DFT results

## Ca6F2IN3 (P-3m1)
r2SCAN results
distance to the convex hull: 28 meV/atom
cohesive energy of the solid: 4.43 eV atom⁻¹
mass density: 3.50 g/cc
formation energy per atom including spin-orbit coupling: -1.939 eV atom⁻¹

## AuCuZr (P-6m2)
r2SCAN results
D(EF): 0.59 per eV per atom

## In8PdY2 (P4/mmm)
r2SCAN results
unscreened free-carrier plasma energy ħω_p: 5.06 eV
minimum principal-axis bare plasma energy ħω_p,min: 3.71 eV
lowest plasmon frequency: 11.93 eV
Q_LSP (−ε′/ε″) at 633 nm: 0.37
solar absorptance αs (opaque): 31 %
luminous transmittance of a 10 nm thick film: 16 %

## Y2GeCl2 (P-3m1)
r2SCAN+rVV10 results
me* (∥ ab): 0.24 m_e
c-axis electron effective mass: 1.0 m_e

## Br3La3Ru (I4132)
r2SCAN+rVV10 results
mean atoms-in-molecules (AIM) basin volume for La: 24.1 Å^3
mean atoms-in-molecules (AIM) basin volume for Ru: 32.5 Å^3
mean atoms-in-molecules (AIM) basin volume for Br: 37.7 Å^3

## C4Hf8N3 (C2/m)
r2SCAN results
average interband dielectric loss factor ε″ over the 800–2500 nm band: 27

## AgMg2Sr8 (C2/m)
r2SCAN results
average Sr Bader charge: 0.96 e
average Mg Bader charge: -2.49 e
average Ag Bader charge: -2.66 e

## Na3O6PuY2 (C2/m)
r2SCAN results
mean atomic volume: 14.2 Å³/atom

## Ca2Pd6Sn (P-3m1)
r2SCAN results
mean atomic volume: 19.0 Å³/atom

## GaHfPt (P-62c)
r2SCAN results
ΔHf: -1.04 eV atom⁻¹

## VMoSb4 (Cm)
r2SCAN results
N(EF) with SOC: 0.22 per eV per atom

## Ca2PdPt (Fm-3m)
r2SCAN results
bulk modulus: 71 GPa

## Ag3Bi4O12 (Im-3)
r2SCAN results
unscreened free-carrier plasma energy ħω_p: 1.93 eV
solar absorptance αs (opaque): 64 %
luminous transmittance of a 10 nm thick film: 59 %
average interband dielectric loss factor ε″ over the 800–2500 nm band: 14

## CrRu3Si2 (P4/mmm)
r2SCAN results
D(EF): 0.40 per eV per atom

## Au2BiSbSr2 (P-6m2)
r2SCAN+rVV10 results
electric field gradient Vzz at Sr: 0.42 ×10²¹ V/m²
ηQ(Sr): 0.00
absolute value of the nuclear quadrupole coupling constant of strontium: 3.08 MHz
frequency of the uppermost Sr NQR line: 0.513 MHz
electric field gradient Vzz at Bi: -50.7 ×10²¹ V/m²
ηQ(Bi): 0.00

## BiCu2Se3 (C2/m)
r2SCAN+rVV10 results
6s-projected local density of states at the Fermi level per eV per bismuth atom: 0.062
6p-projected local density of states at the Fermi level per eV per bismuth atom: 0.095
3d-projected local density of states at the Fermi level per eV per copper atom: 0.64
4p-projected local density of states at the Fermi level per eV per selenium atom: 0.83

## Ag2HgSSe3Sn (Cm)
HSE06 results
calculated energy band gap: 0.61 eV

## Ge3La3Ni (C2/m)
r2SCAN results
maximum ρλ over the transport axes: 42.2 ×10⁻¹⁶ Ω m²
spin polarization of the current: 21 %

## ErI6Pu (R-3)
r2SCAN+rVV10 results
average Er Bader charge: 1.92 e
average Pu Bader charge: 1.78 e
average I Bader charge: -0.62 e

## O8SnSrV2 (C2/c)
r2SCAN results
elastic constant C44: 40.5 GPa
elastic constant C55: 24.7 GPa
elastic constant C66: 40.2 GPa
elastic constant C15: 15.0 GPa
elastic constant C25: 7.2 GPa
elastic constant C35: 2.9 GPa

## C12H8Br2CoN4 (Pnnm)
r2SCAN+rVV10 results
mean atomic volume: 12.5 Å³/atom

## ordered Zr0.5Ti0.5C (R-3m)
r2SCAN results
average interband dielectric loss factor ε″ over the 800–2500 nm band: 26

## K4S4Zr (P-1)
r2SCAN+rVV10 results
mean atoms-in-molecules (AIM) basin volume for K: 22.7 Å^3
mean atoms-in-molecules (AIM) basin volume for Zr: 15.3 Å^3
mean atoms-in-molecules (AIM) basin volume for S: 42.2 Å^3

## Pd5SnY (P4/mmm)
r2SCAN results
ε2^inter(0.5 eV): 6.0
ε2^inter(0.75 eV): 13
ε2^inter(1 eV): 21
ε2^inter(1.25 eV): 23
ε2^inter(1.5 eV): 30
ε2^inter(2 eV): 28